Computed values

crystal & symmetry & method & result \\
\hline
Al$_{2}$Pu & Fd$\bar{3}$m, cubic & r²SCAN & unscreened intraband plasma energy 4.15 eV; energy of the lowest-lying plasmon 14.29 eV; plasmonic FOM (−Re ε/Im ε) at 633 nm 0.06; α$_{s}$ (opaque sample) 40 %; visible transmittance T$_{vis}$ at a film thickness of 10 nm 23 %; absorptive part ε$_{2}$ of the interband dielectric function averaged from 800 to 2500 nm 43 \\
In$_{8}$Zn$_{3}$Ca$_{3}$ & Immm, orthorhombic & r²SCAN & unscreened intraband plasma energy 4.36 eV; smallest eigenvalue of the unscreened plasma frequency tensor 4.25 eV; energy of the lowest-lying plasmon 11.53 eV; plasmonic FOM (−Re ε/Im ε) at 633 nm 0.37; α$_{s}$ (opaque sample) 29 %; visible transmittance T$_{vis}$ at a film thickness of 10 nm 15 % \\